[r2SCAN] PtGeNiSi₃ (Pm, no. 6): D_calc = 7.518 g/cm3, average nearest-neighbor distance ⟨d_NN⟩ = 2.366 angstrom, lattice constant a = 4.940 angstrom, b = 3.557 angstrom, c lattice constant = 10.37 angstrom, β angle of the conventional unit cell = 95.51 °
[r2SCAN+D3(BJ)] Hf₂V₂SSe₇ (P3m1, no. 156): D_calc = 6.454 g/cm3, average nearest-neighbor distance ⟨d_NN⟩ = 2.572 angstrom, lattice constant a = 3.497 angstrom, c lattice constant = 25.35 angstrom, avg. NN distance at the Hf site (6 neighbors) = 2.639 angstrom
[r2SCAN+D3(BJ)] Sn4S6TeSe (Pm): D_calc = 4.700 g/cm3, average nearest-neighbor distance ⟨d_NN⟩ = 2.555 angstrom, lattice constant a = 6.545 angstrom, b = 3.704 angstrom, c lattice constant = 12.74 angstrom, β angle of the conventional unit cell = 91.78 °
[r2SCAN] Pb₃Nb₂ZrO₉ (P3̄m1, no. 164): D_calc = 8.423 g/cm3, average nearest-neighbor distance ⟨d_NN⟩ = 2.189 angstrom, lattice constant a = 5.795 angstrom, c lattice constant = 7.067 angstrom, avg. NN distance at the Zr site (6 neighbors) = 2.097 angstrom
[PBEsol] Au₂SnS₂Se (Cmc2₁, no. 36): D_calc = 7.074 g/cm3, average nearest-neighbor distance ⟨d_NN⟩ = 2.370 angstrom, b = 7.990 angstrom, c lattice constant = 6.642 angstrom, avg. NN distance at the Au site (4 neighbors) = 2.818 angstrom
[PBEsol] Co₂AgAl (P4/mmm, no. 123): D_calc = 8.355 g/cm3, average nearest-neighbor distance ⟨d_NN⟩ = 2.602 angstrom, lattice constant a = 3.710 angstrom, c lattice constant = 3.648 angstrom, avg. NN distance at the Ag site (12 neighbors) = 2.609 angstrom
[HSE06] YAl₅B₂N₈ (P3m1, no. 156): D_calc = 3.689 g/cm3, average nearest-neighbor distance ⟨d_NN⟩ = 1.785 angstrom, lattice constant a = 3.056 angstrom, c lattice constant = 19.89 angstrom, avg. NN distance at the Y site (4 neighbors) = 2.129 angstrom
[PBEsol] Fe₃Co₄Si (P4/mmm, no. 123): D_calc = 8.300 g/cm3, average nearest-neighbor distance ⟨d_NN⟩ = 2.402 angstrom, lattice constant a = 3.910 angstrom, c lattice constant = 5.645 angstrom, avg. NN distance at the Si site (8 neighbors) = 2.392 angstrom
[PBEsol] KNa₂AsO₄ (I4̄2m, no. 121): D_calc = 3.082 g/cm3, average nearest-neighbor distance ⟨d_NN⟩ = 1.999 angstrom, lattice constant a = 5.745 angstrom, c lattice constant = 7.313 angstrom, avg. NN distance at the Na site (4 neighbors) = 2.288 angstrom
[r2SCAN] ScTa₂Ga₄ (I4/mmm, no. 139): D_calc = 9.514 g/cm3, average nearest-neighbor distance ⟨d_NN⟩ = 2.684 angstrom, lattice constant a = 6.599 angstrom, c lattice constant = 5.496 angstrom, avg. NN distance at the Ta site (10 neighbors) = 2.750 angstrom
[r2SCAN] RaZn₂P₂ (P3̄m1, no. 164): D_calc = 6.051 g/cm3, average nearest-neighbor distance ⟨d_NN⟩ = 2.650 angstrom, lattice constant a = 4.166 angstrom, c lattice constant = 7.646 angstrom, avg. NN distance at the Zn site (4 neighbors) = 2.493 angstrom
[r2SCAN] Au₂Pd₂SnBi (Cmcm, no. 63): D_calc = 12.92 g/cm3, average nearest-neighbor distance ⟨d_NN⟩ = 2.788 angstrom, lattice constant a = 6.030 angstrom, b = 13.27 angstrom, c lattice constant = 6.006 angstrom, avg. NN distance at the Pd site (12 neighbors) = 2.915 angstrom
[r2SCAN] NiCu4S5 (I-4): D_calc = 4.638 g/cm3, average nearest-neighbor distance ⟨d_NN⟩ = 2.193 angstrom, lattice constant a = 8.116 angstrom, c lattice constant = 5.144 angstrom
[HSE06] KRb₃Li₄Te₄ (Amm2, no. 38): D_calc = 3.618 g/cm3, average nearest-neighbor distance ⟨d_NN⟩ = 3.109 angstrom
[r2SCAN] CuNi₂In₂ (P3̄m1, no. 164): D_calc = 8.623 g/cm3, average nearest-neighbor distance ⟨d_NN⟩ = 2.522 angstrom, lattice constant a = 4.154 angstrom, c lattice constant = 5.290 angstrom, avg. NN distance at the Ni site (11 neighbors) = 2.650 angstrom
[r2SCAN+D3(BJ)] ZrTeSe (P3̄m1, no. 164): D_calc = 5.858 g/cm3, average nearest-neighbor distance ⟨d_NN⟩ = 2.777 angstrom, lattice constant a = 3.881 angstrom, c lattice constant = 25.89 angstrom, avg. NN distance at the Zr site (6 neighbors) = 2.796 angstrom
[r2SCAN] In₃Au₂P₅ (P4/mmm, no. 123): D_calc = 7.050 g/cm3, average nearest-neighbor distance ⟨d_NN⟩ = 2.480 angstrom, lattice constant a = 3.596 angstrom, c lattice constant = 16.27 angstrom, avg. NN distance at the Au site (5 neighbors) = 2.604 angstrom
[HSE06] Ca4PSe2Cl (I4/mmm): D_calc = 3.102 g/cm3, average nearest-neighbor distance ⟨d_NN⟩ = 2.870 angstrom, lattice constant a = 5.848 angstrom, c lattice constant = 12.04 angstrom, avg. NN distance at the P site (6 neighbors) = 2.874 angstrom
[PBEsol] ScTiMn₄ (P4/mmm, no. 123): D_calc = 6.743 g/cm3, average nearest-neighbor distance ⟨d_NN⟩ = 2.471 angstrom, lattice constant a = 2.851 angstrom, c lattice constant = 9.471 angstrom, mean first-shell distance at the Mn site = 2.671 angstrom
[HSE06] KAg₃ZnC₆N₆ (P312, no. 149): D_calc = 2.824 g/cm3, average nearest-neighbor distance ⟨d_NN⟩ = 1.485 angstrom, lattice constant a = 7.101 angstrom, c lattice constant = 7.865 angstrom, avg. NN distance at the Zn site (6 neighbors) = 2.157 angstrom
[PBEsol] CuNiCl₃I (P1, no. 1) (remark: not the ground state): D_calc = 3.736 g/cm3, average nearest-neighbor distance ⟨d_NN⟩ = 2.233 angstrom, lattice constant a = 5.485 angstrom, b = 5.662 angstrom, c lattice constant = 6.264 angstrom, avg. NN distance at the Ni site (3 neighbors) = 2.172 angstrom
[r2SCAN] In₂GaSbAs₄ (I4̄2m, no. 121): D_calc = 5.287 g/cm3, average nearest-neighbor distance ⟨d_NN⟩ = 2.549 angstrom, lattice constant a = 6.210 angstrom, c lattice constant = 11.74 angstrom, avg. NN distance at the Sb site (4 neighbors) = 2.802 angstrom
[PBEsol] Ag2BrI (P4/mmm): D_calc = 7.008 g/cm3, average nearest-neighbor distance ⟨d_NN⟩ = 2.901 angstrom, lattice constant a = 4.154 angstrom, c lattice constant = 5.801 angstrom, avg. NN distance at the Ag site (6 neighbors) = 2.925 angstrom
[r2SCAN] Y3ScIn4 (Im-3m): D_calc = 6.267 g/cm3, average nearest-neighbor distance ⟨d_NN⟩ = 3.213 angstrom, lattice constant a = 7.420 angstrom, avg. NN distance at the In site (8 neighbors) = 3.213 angstrom